{"formula": "AuMnLi", "sg": "P4/nmm, #129", "xc": "r2SCAN", "mean atomic volume [Å³ per atom]": 15.5}
{"formula": "Mn2Si13C11N4", "sg": "Cmc2_1, #36", "xc": "r2SCAN", "mean atomic volume [Å³ per atom]": 10.4}
{"formula": "MgY3N", "sg": "Pm-3m, #221", "xc": "r2SCAN", "mean atomic volume [Å³ per atom]": 23.2}
{"formula": "Nb2MgCu4Te8", "sg": "P-4m2, #115", "xc": "r2SCAN", "mean atomic volume [Å³ per atom]": 30.6}
{"formula": "HfMgCu2O4", "sg": "P2/m, #10", "xc": "r2SCAN", "mean atomic volume [Å³ per atom]": 12.5}
{"formula": "Ni6BaKCs4O12", "sg": "P-1, #2", "xc": "r2SCANh", "mean atomic volume [Å³ per atom]": 17.1}
{"formula": "Zn2Pt4TiHf", "sg": "P4/mmm, #123", "xc": "PBEsol", "mean atomic volume [Å³ per atom]": 15.0}
{"formula": "CrMg2Sr2H8", "sg": "R-3m, #166", "xc": "r2SCAN+rVV10", "mean atomic volume [Å³ per atom]": 12.7}
{"formula": "LiGe2Br5", "sg": "Cm, #8", "xc": "r2SCAN+rVV10", "mean atomic volume [Å³ per atom]": 29.0}
{"formula": "AlV3O6F2", "sg": "Pmm2", "xc": "r2SCAN+U", "mean atomic volume [Å³ per atom]": 10.1}
{"formula": "Cs3Rb5(SH)4I4", "sg": "R3m", "xc": "r2SCAN+rVV10", "mean atomic volume [Å³ per atom]": 36.6}
{"formula": "Te2Se", "sg": "C2/m", "xc": "r2SCAN+rVV10", "mean atomic volume [Å³ per atom]": 28.7}
{"formula": "Zr3LiN4", "sg": "I4/mmm, #139", "xc": "r2SCAN", "mean atomic volume [Å³ per atom]": 11.5}
{"formula": "FeMn4Te5", "sg": "R-3m, #166", "xc": "r2SCAN", "mean atomic volume [Å³ per atom]": 24.1}
{"formula": "CoV6Si", "sg": "Pm-3, #200", "xc": "r2SCAN", "mean atomic volume [Å³ per atom]": 12.6}
{"formula": "Mo4Ga3Se11", "sg": "P321, #150", "xc": "HSE06", "mean atomic volume [Å³ per atom]": 25.2}
{"formula": "Hf7Pb2O16", "sg": "R-3, #148", "xc": "r2SCAN", "mean atomic volume [Å³ per atom]": 12.7}
{"formula": "GaKTe2", "sg": "Cc, #9", "xc": "r2SCAN+rVV10", "mean atomic volume [Å³ per atom]": 34.9}
{"formula": "Co3YO6", "sg": "Pnma, #62", "xc": "r2SCAN", "mean atomic volume [Å³ per atom]": 9.6}
{"formula": "Bi3In", "sg": "R-3m, #166", "xc": "r2SCAN+rVV10", "mean atomic volume [Å³ per atom]": 32.5}
{"formula": "AlTa5Sb2", "sg": "I4/mcm, #140", "xc": "PBEsol", "mean atomic volume [Å³ per atom]": 17.8}
{"formula": "CsTaW6SbO26N", "sg": "R3, #146", "xc": "r2SCAN+U", "mean atomic volume [Å³ per atom]": 15.3}
{"formula": "CuNaSi6As6", "sg": "P2/m, #10", "xc": "r2SCAN", "mean atomic volume [Å³ per atom]": 24.5}
{"formula": "Hf4C3N", "sg": "R-3m, #166", "xc": "r2SCAN", "mean atomic volume [Å³ per atom]": 12.3}